DFT results

We ran DFT (PBEsol) on TiGe2SiO8 (Cmmm) and found that its volume is 9.2 Å³/atom.
When Ga2AsBi (I-42d) (pressurized to 4.5 GPa) is calculated with AM05, the volume is 25.5 Å³/atom.
We ran DFT (PBEsol) on Rb2GeClBr5 (I4mm) (+0.8% biaxial strain in the (001) plane) and found that its volume is 31.1 Å³/atom.
We ran DFT (PBEsol) on Y3Sc2InN6 (Pmm2) and found that its volume is 13.0 Å³/atom.
When K2HfHF5 (Amm2) (pressurized to 16 GPa) is calculated with PET-OMat-S (machine-learned potential), the volume is 11.4 Å³/atom.
When Ga2TeSe (P-3m1) is calculated with BEEF-vdW, the volume is 30.5 Å³/atom.
We ran DFT (PBEsol) on ZnGaAlS4 (I-4) (at 2 GPa) and found that its volume is 19.6 Å³/atom.
When V4CdO10 (C2/m) is calculated with PBE+U, the volume is 13.0 Å³/atom.